Simulation summary

With PBEsol, we obtain for trititanium aluminide (Fmmm) an electronic DOS in a window of about ±0.4 eV centered on the Fermi energy of 1.080 states/eV per atom.
Calculations on RbNaAuBi (Ama2) with r2SCAN+D4 (remark: without LO-TO splitting) yield an ω_max(Γ) of 153 1/cm.
Calculations on Al5As3Sb2 (Imm2) with PET-MAD-S 1.6 (machine-learned potential) yield an elastic-constant Debye temperature TD of 333.4 K.
Calculations on Y2CS (R-3m) with PBEsol yield an electronic DOS in a window of about ±0.4 eV centered on the Fermi energy of 0.196 states/eV per atom.
With PBEsol, we obtain for MgZnO2 (Cmmm) a cell volume per atom of 12.4 Å^3/atom.
Calculations on YHBrI (P63mc) with HSE06+D3 (remark: without LO-TO splitting) yield an ω_max(Γ) of 1021 1/cm.
Calculations on VTa3 (P4/mmm) with r²SCAN yield a calculated energy band gap of 0.00 eV.
Calculations on LaZnAl (P-6m2) with r²SCAN yield a cell volume per atom of 24.0 Å^3/atom.
With WC, we obtain for IrBiP (P21/c) (remark: doubtful: it includes the strain energy of another functional's geometry) a heat of formation of -0.42 eV/atom.
With PBEsol, we obtain for Sc2O2Se (P-3m1) (-3% uniaxial strain along [0001], other dimensions held) (remark: without LO-TO splitting) an ω_max(Γ) of 516 1/cm.
Calculations on AlPt (P4/mmm) with r²SCAN yield an a of 3.091 angstrom, a cell length c of 3.019 angstrom, a density ρ of 12.79 g/cm^3, a mean nearest-neighbour (NN) spacing of 2.656 angstrom and a mean Al–neighbor distance (12 nearest neighbors) of 2.789 angstrom. In the lab, AlPt (P213) shows a density of 12.8 g/cm³ (X-ray).
Calculations on TaNiSi (F-43m) (at 20 GPa) with WC yield a cell volume per atom of 13.6 Å^3/atom.
With r²SCAN, we obtain for Ca2PtGaO6 (R-3) (at 8 GPa) a volume change of -4.042 %.
With r²SCAN, we obtain for CdMgSSe (P3m1) a heat of formation of -1.16 eV/atom.
Calculations on Ga6AsSb5 (Pmm2) with r²SCAN yield an a of 4.289 angstrom, a cell parameter along the b axis of 12.87 angstrom, a cell length c of 6.034 angstrom, a density ρ of 5.495 g/cm^3 and a mean nearest-neighbour (NN) spacing of 2.589 angstrom.
With LDA, we obtain for Ti2InN (R3m) an electronic DOS in a window of about ±0.2 eV centered on the Fermi energy of 0.594 states/eV per atom and a ⟨vF⟩ of 2.515 10⁵ m/s.